wurtzite aluminum nitride, Mg_Al–Zn_Al, charge +1, spin 3/2, about C1 symmetry, nucleus: Al with 4 N at 1.87 to 1.91 Å, 1.91 Å from the atom with the most spin | PBEsol on HSE06 geometries (remark: the ground state is unsure) | aluminum-27 nuclear quadrupole coupling eQV_zz/h 4.18 MHz | Voronoi spin population of the atom 0.002 electrons
α-aluminum oxide, Zr_Al–Zr_Al, charge -1, spin 1/2, about Ci symmetry, nucleus: Al with 6 O at 1.85 to 2.00 Å, 2.91 Å from the atom with the most spin, mean of 2 alike | PBEsol on HSE06 geometries | aluminum-27 nuclear quadrupole coupling eQV_zz/h 2.53 MHz | Voronoi spin population of the atom 0.003 electrons